First-principles data

[EAM (force field)] Pd3Co3Fe2 [P4mm]: lowest optical phonon at the zone centre (negative if imaginary) = 116.4 cm⁻¹
[PBEsol] LiZnP [F-43m], +1.5% uniaxial strain along [110]: static dielectric constant = 15 [experimental value: unstrained LiZnP (zincblende, F-43m): static permittivity = 9.6]
[LDA] Hg2Cd4SeS5 [P3m1]: formation energy = -0.6 eV/atom
[Stillinger-Weber (force field)] ordered ZnSe0.5Te0.5 [Cm]: volume = 26 Å³/atom
[PBEsol] Nb2Zr4C3N3 [P-3m1], P-3m1 order with 33% unlike pairs: volume = 12 Å³/atom
[r2SCAN] Hf2CaBaO6 [I-42m]: electron effective mass = 0.97 m_e
[PBEsol] CdCaGe [P-62m], on the lattice of CaCdSn: mean distance to the nearest neighbour = 2.973 Å, mean distance from the Ge site to its 9 nearest neighbours = 3.094 Å
[PET-OMAD-S+D3(BJ) (machine-learned potential)] AlBNSb [P-6m2]: lowest optical phonon at the zone centre (negative if imaginary) = -311.7 cm⁻¹
[WC] rutile-type CaCl2: electron effective mass = 0.92 m_e
[PBE+D3(BJ)] SnTiS4 [P3m1], -2.25% uniaxial strain along [11-20]: energy relative to the unstrained cell = 4.552 meV/atom, uniaxial stress, positive in tension = -3.094 GPa
[HSE06@PBE] ZrSSe, 2D slab, -1.6% biaxial strain in its plane: ionization potential = 6.0 eV
[HSE06@PBE] SnGe6SeTe6 [Cm], +3% uniaxial strain along [100]: calculated smallest direct gap = 0.697 eV